DFT results

formula & symmetry & case & theory & remark & result \\
\hline
InGa$_{5}$P$_{3}$As$_{3}$ & Cm & under biaxial strain of -2.25% in the (001) plane & DFT (PBEsol) & - & average electron effective mass 0.11 m0 \\
AgTlGe$_{2}$O$_{6}$ & R$\bar{3}$ & - & SCAN & doubtful: it includes the strain energy of another functional's geometry & E$_{form}$ -1.15 eV per atom \\
W$_{6}$Mo & Fmmm & under biaxial strain of -1% in the (010) plane & DFT (PBEsol) & - & average DOS within approximately ±0.2 eV of the Fermi level 0.489 states/eV per atom; energy difference ΔE with respect to the unstrained lattice 5.617 meV/atom; half-trace of the in-plane stress tensor (compression negative) -5.772 GPa \\
TiCo$_{6}$Ge$_{6}$ & P6/mmm & - & PET-OMAD-S (machine-learned potential) & - & volume per atom 12.4 Å³/atom \\
HfZrSn2S8 & P3m1 & +1.6% biaxial strain in the (0001) plane & PBE+D3(BJ) & - & directionally averaged hole effective mass (harmonic mean) 0.772 m0 \\
IrHf$_{2}$NbO$_{8}$ & Cmm2 & - & TPSS & - & computed E$_{g}$ (direct) 0.821 eV \\
TaNb$_{2}$C$_{3}$ & R32 & ε_[0001] = -1.5%, uniaxial & PET-MAD-S 1.6 (machine-learned potential) & without LO-TO splitting & highest-frequency Γ mode without LO–TO splitting 577 cm-1 \\
GaAlAsBi & Pmm2 & - & DFT (PBE) & - & E$_{form}$ -0.13 eV per atom \\
ScGaO$_{3}$ & R3c & under biaxial strain of -1% in the (0001) plane & DFT (PBE) & - & strain along the (0001) plane normal 0.845 % \\
Ta$_{2}$VC$_{3}$ & P$\bar{3}$m1 & -2.4% [0001] uniaxial strain, lateral dimensions fixed & MACE-MPA-0 (machine-learned potential) & - & energy difference ΔE with respect to the unstrained lattice 10.69 meV/atom; uniaxial stress (+ tensile, − compressive) -13.86 GPa \\
CoCu$_{3}$Al$_{8}$ & C2 & under biaxial strain of +0.5% in the (001) plane & DFT (PBEsol) & - & average DOS within approximately ±0.4 eV of the Fermi level 0.398 states/eV per atom; energy difference ΔE with respect to the unstrained lattice 0.317 meV/atom; half-trace of the in-plane stress tensor (compression negative) 0.810 GPa \\
Sr$_{2}$MnFeO$_{6}$ & P4/mmm & - & DFT (PBE) & - & average DOS within approximately ±0.2 eV of the Fermi level 0.151 states/eV per atom; spin polarization around the Fermi energy 18.15 %; largest local magnetic moment (spin contribution) 3.418 μB \\
NaLaPb$_{2}$O$_{6}$ & I$\bar{4}$2m & - & DFT (PBEsol) & - & E$_{form}$ -1.64 eV per atom \\
GeSc2Se2Te2 & R3m & - & DFT (PBEsol) & - & ρ 5.062 g/cc; average nearest-neighbour interatomic distance 2.669 Å; lattice constant a 3.746 Å; c lattice constant 46.61 Å; average distance from the Sc site to its 6 nearest neighbors 3.206 Å \\
tetragonal CsAuCl$_{3}$ perovskite & I4/mmm & +2.4% [001] uniaxial strain, lateral dimensions fixed & DFT (PBEsol) & doubtful & average high-frequency dielectric constant 11.31; n$_{∞}$ (orientational average) 3.363 \\
BaSrIrO$_{4}$ & I4mm & under biaxial strain of +0.8% in the (001) plane & DFT (PBEsol) & - & strain along the (001) plane normal -0.440 % \\
Sr2NbAgO6 & Fm-3m & - & MACE-MPA-0 (machine-learned potential) & - & softest optical mode frequency at q = 0 (negative if unstable) -188.5 cm-1 \\
Fe$_{3}$Ni$_{2}$ & Fmmm & - & MACE-MPA-0 (machine-learned potential) & without LO-TO splitting & highest-frequency Γ mode without LO–TO splitting 274 cm-1 \\
Sr$_{3}$Ti$_{2}$HfO$_{9}$ & P4/mmm & - & MACE-MPA-0 (machine-learned potential) & without LO-TO splitting & highest-frequency Γ mode without LO–TO splitting 804 cm-1 \\
La$_{4}$Al$_{3}$FeO$_{12}$ & Im$\bar{3}$m & under biaxial strain of +1.2% in the (001) plane & DFT-LDA & - & largest local magnetic moment (spin contribution) 4.060 μB \\
FeNi$_{5}$ & P$\bar{3}$m1 & - & EAM (force field) & - & softest optical mode frequency at q = 0 (negative if unstable) 68.01 cm-1 \\
RuTaCN & P6$_{3}$mc & keeping the RuMoCN lattice & DFT (r2SCAN) & - & computed electronic band gap 0.00 eV \\
chalcopyrite CuBS$_{2}$ & - & - & PET-MAD-S 1.6 (machine-learned potential) & - & volume per atom 14.1 Å³/atom \\
Ge2BiSbTe5 & R3m & -0.8% biaxial strain in the (0001) plane & rev-vdW-DF2 & - & energy difference ΔE with respect to the unstrained lattice 1.149 meV/atom; half-trace of the in-plane stress tensor (compression negative) -0.649 GPa \\